* wurtzite ZnO (P63mc), Y on Zn's site: r2SCAN with HSE06 band edges + a hydrogenic model with r2SCAN's band mass (remark: the host's gap may be too narrow; this method missed its lab check) transition level above valence band (+1/0) 2.51 eV, transition level below conduction band (+1/0) 0.03 eV